First-principles data

Cu_Pt defect 4.6 Å below the Pt(111) surface by rev-vdW-DF2 (remark: this method missed its lab check on pure metals) -> substitutional energy of Cu at the Pt site (μ_Cu and μ_Pt from the pure solids) -0.48 eV
the reaction CH3C(CH3)N* + O* → CH3C(CH2)N* + OH* on Mo(321) by optB88-vdW//rev-vdW-DF2 (remark: the same calculation in rev-vdW-DF2 missed its lab check) -> E_a relative to separately adsorbed reactants 1.26 eV